Computed values

MnRhCoAl (space group F-43m, no. 216)
functional: SevenNet-l3i5 (machine-learned potential)
incompressibility: 169 GPa

NaLiPbGeBr6 (space group R3)
functional: PET-OMat-S (machine-learned potential)
incompressibility: 6 GPa

BaInSnH (space group P3m1, no. 156)
functional: SevenNet-l3i5 (machine-learned potential)
incompressibility: 33 GPa

NbAsP (space group P2/c, no. 13), 2/2 superlattice
functional: PET-MAD-S 1.6 (machine-learned potential)
incompressibility: 116 GPa